Calculations on La6TaO12 (R-3) with DFT (r2SCAN) yield a vibrational free energy (50 K) of 48 meV/atom, a vibrational free energy (100 K) of 45 meV/atom, a vibrational free energy (200 K) of 32 meV/atom, a vibrational free energy (298 K) of 10 meV/atom, a vibrational free energy (600 K) of -98 meV/atom and a vibrational free energy (1000 K) of -299 meV/atom.
Calculations on SrSi2-type BaSi2 with DFT (r2SCAN) yield a vibrational free energy (50 K) of 35 meV/atom, a vibrational free energy (100 K) of 31 meV/atom, a vibrational free energy (200 K) of 13 meV/atom, a vibrational free energy (298 K) of -15 meV/atom, a vibrational free energy (600 K) of -145 meV/atom and a vibrational free energy (1000 K) of -375 meV/atom.
Calculations on YCuS2 (P212121) with DFT (r2SCAN) yield a vibrational free energy (50 K) of 33 meV/atom, a vibrational free energy (100 K) of 29 meV/atom, a vibrational free energy (200 K) of 10 meV/atom, a vibrational free energy (298 K) of -19 meV/atom, a vibrational free energy (600 K) of -151 meV/atom and a vibrational free energy (1000 K) of -386 meV/atom.
Calculations on BaSr2Fe2O6 (I4/mmm, no. 139) with r2SCAN+U yield a vibrational free energy (50 K) of 51 meV/atom, a vibrational free energy (100 K) of 49 meV/atom, a vibrational free energy (200 K) of 37 meV/atom, a vibrational free energy (298 K) of 16 meV/atom, a vibrational free energy (600 K) of -87 meV/atom and a vibrational free energy (1000 K) of -282 meV/atom.
Calculations on Ag3NbTe4 (P-43m, no. 215) with r2SCAN+rVV10 yield a vibrational free energy (50 K) of 20 meV/atom, a vibrational free energy (100 K) of 13 meV/atom, a vibrational free energy (200 K) of -16 meV/atom, a vibrational free energy (298 K) of -57 meV/atom, a vibrational free energy (600 K) of -225 meV/atom and a vibrational free energy (1000 K) of -507 meV/atom.
With DFT (r2SCAN), we obtain for BaCuCrSe3 (P2_1/m, no. 11) a vibrational free energy (50 K) of 25 meV/atom, a vibrational free energy (100 K) of 20 meV/atom, a vibrational free energy (200 K) of -2 meV/atom, a vibrational free energy (298 K) of -37 meV/atom, a vibrational free energy (600 K) of -185 meV/atom and a vibrational free energy (1000 K) of -440 meV/atom.
With r2SCAN+U, we obtain for VSiO(PO4)2 (P4/ncc, no. 130) a vibrational free energy (50 K) of 101 meV/atom, a vibrational free energy (100 K) of 100 meV/atom, a vibrational free energy (200 K) of 93 meV/atom, a vibrational free energy (298 K) of 81 meV/atom, a vibrational free energy (600 K) of 14 meV/atom and a vibrational free energy (1000 K) of -126 meV/atom.
With r2SCAN+rVV10, we obtain for Cu3TaTe4 (P-43m, no. 215) a vibrational free energy (50 K) of 23 meV/atom, a vibrational free energy (100 K) of 18 meV/atom, a vibrational free energy (200 K) of -7 meV/atom, a vibrational free energy (298 K) of -43 meV/atom, a vibrational free energy (600 K) of -197 meV/atom and a vibrational free energy (1000 K) of -462 meV/atom.